Calculated properties

Cs<sub>2</sub>K<sub>2</sub>Zn<sub>4</sub>Sb<sub>3</sub>P [Cm]; PBEsol; energy of mixing from CsKZn2Sb2 and CsKZn2P2 in the P-3m1 structure 24.81 meV/atom